First-principles data

With DFT-PBEsol, we obtain for HfO$_2$ in the tetragonal P42/nmc structure with Lu replacing 12.5% of the cations, charge-balanced by vacancies on 3.12% of the O sites (zero stress, one Hf$_{28}$Lu$_4$O$_{62}$ special quasirandom structure (SQS)) (remark: not checked against measurements) a shortest edge of the pseudocubic cell of 5.076 Å, a middle edge of the pseudocubic cell of 5.080 Å and a longest edge of the pseudocubic cell of 5.121 Å.
With DFT (LDA), we obtain for polar orthorhombic (Pca21) ZrO2 with Ti on 6.25% of the cation sites (clamped to the polar phase's (111) plane at 0% biaxial strain, in its own lowest orientation, one quasi-random Zr30Ti2O64 cell) (remark: not checked against measurements) a shortest edge of the pseudocubic cell of 4.992 Å, a middle edge of the pseudocubic cell of 5.011 Å and a longest edge of the pseudocubic cell of 5.203 Å.
Calculations on ZrO$_2$ in the tetragonal P42/nmc structure with Gd replacing 18.8% of the cations, charge-balanced by vacancies on 4.69% of the O sites (zero stress, one Zr$_{26}$Gd$_6$O$_{61}$ special quasirandom structure (SQS)) with DFT (LDA) (remark: not checked against measurements; nearer to cubic than to tetragonal) yield a shortest edge of the pseudocubic cell of 5.095 Å, a middle edge of the pseudocubic cell of 5.099 Å and a longest edge of the pseudocubic cell of 5.101 Å.
Calculations on ZrO$_2$, tetragonal, S.G. P42/nmc, cation sites 3.12% Mg and 3.12% W (zero stress, one Zr$_{30}$MgWO$_{64}$ special quasirandom structure (SQS)) with r²SCAN+rVV10 (remark: not checked against measurements) yield a shortest edge of the pseudocubic cell of 5.079 Å, a middle edge of the pseudocubic cell of 5.081 Å and a longest edge of the pseudocubic cell of 5.220 Å.
With r²SCAN+rVV10, we obtain for tetragonal (P42/nmc) HfO2 with Mn on 3.12% of the cation sites and compensating vacancies on 1.56% of the O sites (stress-free, one quasi-random Hf31MnO63 cell) (remark: not checked against measurements) a shortest edge of the pseudocubic cell of 5.055 Å, a middle edge of the pseudocubic cell of 5.057 Å and a longest edge of the pseudocubic cell of 5.166 Å.
Calculations on cerium-doped HfO$_2$, monoclinic P21/c polymorph, 6.25% cation-site doping (-1% biaxial strain relative to the polar phase's (111) plane, lowest-energy orientation for this phase, one Hf$_{30}$Ce$_2$O$_{64}$ SQS cell) with r²SCAN+rVV10 (remark: not checked against measurements; the monoclinic phase is strongly distorted) yield a shortest edge of the pseudocubic cell of 5.053 Å, a middle edge of the pseudocubic cell of 5.173 Å and a longest edge of the pseudocubic cell of 5.376 Å.
With DFT-PBEsol, we obtain for monoclinic (P21/c) HfO2 with Ca on 3.12% of the cation sites and compensating vacancies on 1.56% of the O sites (clamped to the polar phase's (001) plane at -1% biaxial strain, in its own lowest orientation, one quasi-random Hf31CaO63 cell) (remark: not checked against measurements) a shortest edge of the pseudocubic cell of 4.971 Å, a middle edge of the pseudocubic cell of 5.180 Å and a longest edge of the pseudocubic cell of 5.315 Å.
With DFT (LDA), we obtain for monoclinic (P21/c) ZrO2 with La on 6.25% of the cation sites, Ti on 3.12% of the cation sites and compensating vacancies on 1.56% of the O sites (stress-free, one quasi-random Zr29La2TiO63 cell) (remark: not checked against measurements) a shortest edge of the pseudocubic cell of 5.132 Å, a middle edge of the pseudocubic cell of 5.198 Å and a longest edge of the pseudocubic cell of 5.248 Å.
With r²SCAN+rVV10, we obtain for Hf$_{0.5}$Zr$_{0.5}$O$_2$ in the tetragonal P42/nmc structure with Zn replacing 3.12% of the cations, charge-balanced by vacancies on 1.56% of the O sites (+2% biaxial strain relative to the polar phase's (001) plane, lowest-energy orientation for this phase, one Zr$_{16}$Hf$_{15}$ZnO$_{63}$ SQS cell) (remark: not checked against measurements; the tetragonal cell is distorted, and is tetragonal only on average) a shortest edge of the pseudocubic cell of 5.029 Å, a middle edge of the pseudocubic cell of 5.139 Å and a longest edge of the pseudocubic cell of 5.348 Å.
Calculations on In/Ta co-substituted ZrO$_2$ (monoclinic, P21/c) with cation fractions of 6.25% and 6.25%, respectively (zero stress, one Zr$_{28}$In$_2$Ta$_2$O$_{64}$ special quasirandom structure (SQS)) with DFT (r2SCAN) (remark: not checked against measurements) yield a shortest edge of the pseudocubic cell of 5.146 Å, a middle edge of the pseudocubic cell of 5.215 Å and a longest edge of the pseudocubic cell of 5.327 Å.
Calculations on tetragonal (P42/nmc) HfO2 with Sc on 12.5% of the cation sites and compensating vacancies on 3.12% of the O sites (clamped to the polar phase's (111) plane at +2% biaxial strain, in its own lowest orientation, one quasi-random Hf28Sc4O62 cell) with DFT-PBEsol (remark: not checked against measurements; the tetragonal cell is distorted, and is tetragonal only on average) yield a shortest edge of the pseudocubic cell of 5.058 Å, a middle edge of the pseudocubic cell of 5.096 Å and a longest edge of the pseudocubic cell of 5.167 Å.
Calculations on (Al,Si):Hf$_{0.5}$Zr$_{0.5}$O$_2$, tetragonal P42/nmc, 12.5% Al plus 6.25% Si cation-site substitution with compensating vacancies on 3.12% of O sites (zero stress, one Hf$_{13}$Zr$_{13}$Al$_4$Si$_2$O$_{62}$ special quasirandom structure (SQS)) with DFT-PBEsol (remark: not checked against measurements; the tetragonal cell is distorted, and is tetragonal only on average) yield a shortest edge of the pseudocubic cell of 4.998 Å, a middle edge of the pseudocubic cell of 5.040 Å and a longest edge of the pseudocubic cell of 5.186 Å.
With DFT-PBEsol, we obtain for vacancy-compensated Pbcn-HfO$_2$ containing 6.25 at.% Al and 3.12 at.% Ti on a cation basis with 1.56% of its O sites empty (zero stress, one Hf$_{29}$Al$_2$TiO$_{63}$ special quasirandom structure (SQS)) (remark: not checked against measurements) a shortest edge of the pseudocubic cell of 4.886 Å, a middle edge of the pseudocubic cell of 5.157 Å and a longest edge of the pseudocubic cell of 5.651 Å.
Calculations on monoclinic (P21/c) HfO2 (clamped to the polar phase's (111) plane at -3% biaxial strain, in its own lowest orientation) with DFT (r2SCAN) (remark: not checked against measurements; the monoclinic phase is strongly distorted) yield a shortest edge of the pseudocubic cell of 5.017 Å, a middle edge of the pseudocubic cell of 5.140 Å and a longest edge of the pseudocubic cell of 5.344 Å.
With DFT (LDA), we obtain for m-HfO$_2$ (space group P21/c) with uncompensated oxygen vacancies at 1.56% of oxygen sites (pseudomorphic to the polar phase's (111) plane biaxially strained by -2%, adopting its own minimum-energy orientation, Hf$_{32}$O$_{63}$ cell) (remark: not checked against measurements; the monoclinic phase is strongly distorted) a shortest edge of the pseudocubic cell of 4.969 Å, a middle edge of the pseudocubic cell of 5.102 Å and a longest edge of the pseudocubic cell of 5.282 Å.
With DFT-PBEsol, we obtain for scandium-doped HfO$_2$ in the polar Pca2_1 phase, Sc on 6.25% of cation sites with compensating V_O on 1.56% of O sites (-3% biaxial strain relative to the polar phase's (001) plane, lowest-energy orientation for this phase, one Hf$_{30}$Sc$_2$O$_{63}$ SQS cell) (remark: not checked against measurements) a shortest edge of the pseudocubic cell of 4.867 Å, a middle edge of the pseudocubic cell of 5.064 Å and a longest edge of the pseudocubic cell of 5.282 Å.
Calculations on Ga/Ta co-substituted ZrO$_2$ (monoclinic, P21/c) with cation fractions of 3.12% and 3.12%, respectively (zero stress, one Zr$_{30}$GaTaO$_{64}$ special quasirandom structure (SQS)) with r²SCAN+rVV10 (remark: not checked against measurements) yield a shortest edge of the pseudocubic cell of 5.117 Å, a middle edge of the pseudocubic cell of 5.206 Å and a longest edge of the pseudocubic cell of 5.294 Å.
With DFT (LDA), we obtain for antipolar o-Hf$_{0.5}$Zr$_{0.5}$O$_2$ (Pbca) containing 12.5% Gd and 6.25% Ti on a cation basis plus compensating V_O on 3.12% of the O sublattice (zero stress, one Hf$_{13}$Zr$_{13}$Gd$_4$Ti$_2$O$_{62}$ special quasirandom structure (SQS)) (remark: not checked against measurements) a shortest edge of the pseudocubic cell of 5.014 Å, a middle edge of the pseudocubic cell of 5.069 Å and a longest edge of the pseudocubic cell of 5.200 Å.
With r²SCAN+rVV10, we obtain for barium-doped ZrO$_2$ in the polar Pca2_1 phase, Ba on 3.12% of cation sites with compensating V_O on 1.56% of O sites (+2% biaxial strain relative to the polar phase's (001) plane, lowest-energy orientation for this phase, one Zr$_{31}$BaO$_{63}$ SQS cell) (remark: not checked against measurements) a shortest edge of the pseudocubic cell of 5.010 Å, a middle edge of the pseudocubic cell of 5.164 Å and a longest edge of the pseudocubic cell of 5.397 Å.
Calculations on Ti-substituted Pbca ZrO$_2$ (antipolar orthorhombic), Ti/(all cations) = 12.5% (zero stress, one Zr$_{28}$Ti$_4$O$_{64}$ special quasirandom structure (SQS)) with DFT (r2SCAN) (remark: not checked against measurements) yield a shortest edge of the pseudocubic cell of 5.002 Å, a middle edge of the pseudocubic cell of 5.065 Å and a longest edge of the pseudocubic cell of 5.232 Å.
Calculations on monoclinic (P21/c) Hf0.5Zr0.5O2 with Tb on 12.5% of the cation sites and compensating vacancies on 3.12% of the O sites (stress-free, one quasi-random Hf14Zr14Tb4O62 cell) with hybrid DFT (HSE06) (remark: not checked against measurements) yield a shortest edge of the pseudocubic cell of 5.187 Å, a middle edge of the pseudocubic cell of 5.219 Å and a longest edge of the pseudocubic cell of 5.340 Å.
Calculations on antipolar orthorhombic (Pbca) ZrO$_2$ doped with 12.5 cat.% Nd, charge-compensated by oxygen vacancies on 3.12% of the O sites (zero stress, one Zr$_{28}$Nd$_4$O$_{62}$ special quasirandom structure (SQS)) with DFT-PBEsol (remark: not checked against measurements) yield a shortest edge of the pseudocubic cell of 5.112 Å, a middle edge of the pseudocubic cell of 5.158 Å and a longest edge of the pseudocubic cell of 5.237 Å.
With DFT-PBEsol, we obtain for silicon-doped tetragonal-phase Hf$_{0.5}$Zr$_{0.5}$O$_2$ (P42/nmc), doping level 6.25% of cation sites (-2% biaxial strain relative to the polar phase's (001) plane, lowest-energy orientation for this phase, one Hf$_{15}$Zr$_{15}$Si$_2$O$_{64}$ SQS cell) (remark: not checked against measurements; the tetragonal cell is distorted, and is tetragonal only on average) a shortest edge of the pseudocubic cell of 4.918 Å, a middle edge of the pseudocubic cell of 5.177 Å and a longest edge of the pseudocubic cell of 5.224 Å.
With r²SCAN+rVV10, we obtain for tin-doped HfO$_2$, monoclinic P21/c polymorph, 6.25% cation-site doping (zero stress, one Hf$_{30}$Sn$_2$O$_{64}$ special quasirandom structure (SQS)) (remark: not checked against measurements) a shortest edge of the pseudocubic cell of 5.092 Å, a middle edge of the pseudocubic cell of 5.176 Å and a longest edge of the pseudocubic cell of 5.270 Å.
With DFT (LDA), we obtain for tetragonal (P42/nmc) Hf0.5Zr0.5O2 with Pb on 3.12% of the cation sites and compensating vacancies on 1.56% of the O sites (stress-free, one quasi-random Zr16Hf15PbO63 cell) (remark: not checked against measurements) a shortest edge of the pseudocubic cell of 5.030 Å, a middle edge of the pseudocubic cell of 5.032 Å and a longest edge of the pseudocubic cell of 5.119 Å.
Calculations on (Al, F)-codoped Pbcn HfO$_2$ with 3.12% of the cations replaced by Al and 1.56% of the anions by F (zero stress, one Hf$_{31}$AlO$_{63}$F special quasirandom structure (SQS)) with DFT-PBEsol (remark: not checked against measurements) yield a shortest edge of the pseudocubic cell of 4.895 Å, a middle edge of the pseudocubic cell of 5.185 Å and a longest edge of the pseudocubic cell of 5.701 Å.
Calculations on ZrO$_2$ in the tetragonal P42/nmc structure with Y replacing 12.5% of the cations, charge-balanced by vacancies on 3.12% of the O sites (+2% biaxial strain relative to the polar phase's (111) plane, lowest-energy orientation for this phase, one Zr$_{28}$Y$_4$O$_{62}$ SQS cell) with DFT (r2SCAN) (remark: not checked against measurements; the tetragonal cell is distorted, and is tetragonal only on average) yield a shortest edge of the pseudocubic cell of 5.186 Å, a middle edge of the pseudocubic cell of 5.189 Å and a longest edge of the pseudocubic cell of 5.228 Å.
With DFT-PBEsol, we obtain for antipolar orthorhombic (Pbca) HfO$_2$ doped with 3.12 cat.% Sr, charge-compensated by oxygen vacancies on 1.56% of the O sites (0% biaxial strain relative to the polar phase's (001) plane, lowest-energy orientation for this phase, one Hf$_{31}$SrO$_{63}$ SQS cell) (remark: not checked against measurements) a shortest edge of the pseudocubic cell of 5.023 Å, a middle edge of the pseudocubic cell of 5.064 Å and a longest edge of the pseudocubic cell of 5.240 Å.
With DFT (r2SCAN), we obtain for monoclinic (P21/c) Hf0.5Zr0.5O2 with Sc on 6.25% of the cation sites and compensating vacancies on 1.56% of the O sites (clamped to the polar phase's (111) plane at -1% biaxial strain, in its own lowest orientation, one quasi-random Hf15Zr15Sc2O63 cell) (remark: not checked against measurements; the monoclinic phase is strongly distorted) a shortest edge of the pseudocubic cell of 5.070 Å, a middle edge of the pseudocubic cell of 5.175 Å and a longest edge of the pseudocubic cell of 5.374 Å.
With DFT-PBEsol, we obtain for yttrium-doped Hf$_{0.5}$Zr$_{0.5}$O$_2$ in the polar Pca2_1 phase, Y on 6.25% of cation sites with compensating V_O on 1.56% of O sites (-2% biaxial strain relative to the polar phase's (001) plane, lowest-energy orientation for this phase, one Hf$_{15}$Zr$_{15}$Y$_2$O$_{63}$ SQS cell) (remark: not checked against measurements) a shortest edge of the pseudocubic cell of 4.949 Å, a middle edge of the pseudocubic cell of 5.148 Å and a longest edge of the pseudocubic cell of 5.276 Å.
Calculations on monoclinic (P21/c) HfO2 with Ti on 6.25% of the cation sites (stress-free, one quasi-random Hf30Ti2O64 cell) with DFT (r2SCAN) (remark: not checked against measurements) yield a shortest edge of the pseudocubic cell of 5.096 Å, a middle edge of the pseudocubic cell of 5.163 Å and a longest edge of the pseudocubic cell of 5.286 Å.
Calculations on germanium-doped tetragonal-phase ZrO$_2$ (P42/nmc), doping level 6.25% of cation sites (+3% biaxial strain relative to the polar phase's (001) plane, lowest-energy orientation for this phase, one Zr$_{30}$Ge$_2$O$_{64}$ SQS cell) with r²SCAN+rVV10 (remark: not checked against measurements; the tetragonal cell is distorted, and is tetragonal only on average) yield a shortest edge of the pseudocubic cell of 5.070 Å, a middle edge of the pseudocubic cell of 5.193 Å and a longest edge of the pseudocubic cell of 5.455 Å.